First-principles data

1. TMS-silylated amorphous SiO2 with 2.1 O-SiMe3 and 2.1 OH per nm², C atom (in C11H20O2; bonded to 4 C; one of 2 alike) of reacted 2,2,6,6-tetramethyl-3,5-heptanedione (enol) (turned into C12H23O2 (with CH3 from the slab, on Si)), coverage 0.69 × 10¹⁴ cm⁻²: PBEsol ΔSCF on r2SCAN+rVV10 geometries (remark: its lab check passed, but had no case like this; one small patch, and a learned potential made the glass; the surface is metastable, as it has a lower form; other products may be lower) BE(C 1s) relative to E_vac of the surface prior to adsorption (single-line experimental calibration) 289.64 eV
2. fluorinated monoclinic HfO2(-111), with 18.3 F per nm², C atom (bonded to 2 H, C and Zn; C-C 1.53 Å, C-Zn 1.92 Å) of intact adsorbed ZnEt2, coverage 0.76 per nm²: PBEsol ΔSCF on r2SCAN+rVV10 geometries (remark: its lab check passed, but had no case like this; the surface is metastable, as it has a lower form; a bond of the surface opens) BE(C 1s) relative to E_vac of the surface prior to adsorption (single-line experimental calibration) 289.19 eV
3. NH2- and NH-covered beta-phase Si3N4(0001) (6.0 and 6.0 per nm², respectively), C atom (in a molecule with no bond to the surface; bonded to 3 H and C) of intact adsorbed BuOH, coverage 0.67 × 10¹⁴ cm⁻²: HSE06 ΔSCF on r2SCAN+rVV10 geometries (remark: its lab check passed, but had no case like this) BE(C 1s) relative to E_vac of the surface prior to adsorption (single-line experimental calibration) 289.21 eV
4. clean Cu(100), C atom (bonded to 3 H and C) of intact adsorbed EtSH, coverage 0.99 × 10¹⁴ cm⁻²: r2SCAN ΔSCF on r2SCAN+rVV10 geometries (remark: its lab check passed, but had no case like this; the hole is probably overscreened in this small cell) C 1s core-level binding energy relative to EF (calibrated against one experimental peak) 285.60 eV
5. hydroxylated α-Al2O3(0001), with 15.3 bridging OH per nm², C atom (in a molecule with no bond to the surface; bonded to 3 H and C; one of 4 alike) of intact adsorbed Hf(NEtMe)4, coverage 0.73 per nm²: PBEsol ΔSCF on r2SCAN+rVV10 geometries (remark: its lab check passed, but had no case like this) BE(C 1s) relative to E_vac of the surface prior to adsorption (single-line experimental calibration) 289.71 eV
6. Ru(0001)-(1×1)-H with H in all fcc hollows, C atom (bonded to 2 H, N and C) of intact adsorbed (3-aminopropyl)triethoxysilane, coverage 0.63 × 10¹⁴ cm⁻²: PBEsol ΔSCF on r2SCAN+rVV10 geometries (remark: its lab check passed, but had no case like this; at best metastable, as a reacted form is lower) C 1s core-level binding energy relative to EF (calibrated against one experimental peak) 285.54 eV
7. NH2/H-terminated Si(100)-(2×1) (one of each per dimer, all NH2 on the same side of the dimer row), C atom (in C5H2F6O2; bonded to 2 C and O) of reacted hexafluoroacetylacetone (enol) (inserted into a surface Si-Si bond), coverage 0.85 × 10¹⁴ cm⁻²: r2SCAN ΔSCF on r2SCAN+rVV10 geometries (remark: its lab check passed, but had no case like this; other products may be lower; less sure, as electrons probably drifted into a level that the hole pulls down) BE(C 1s) relative to E_vac of the surface prior to adsorption (single-line experimental calibration) 291.10 eV